crystal	system	functional	remark	energy of the segregated solute minus that of the solute on a substitutional site in bulk TiSi2 [eV]
Co substituting for Si at the coincidence interface of C54 TiSi2(001) with Ti-terminated TiN(111)	substituting for Si 1.2 Å from the interface plane, one solute atom per 1.38 nm², matched at 7:19 surface cells, rotated by 4.2°, TiN strained by -3.1% and -3.6%, with a the shortest axis and c the longest	r2SCAN	not checked against measurements; an idealized interface, with no sites tried inside the TiN; may depend strongly on the coverage; the host has moments that may be an artifact; the interface was relaxed in a higher electronic state	-0.99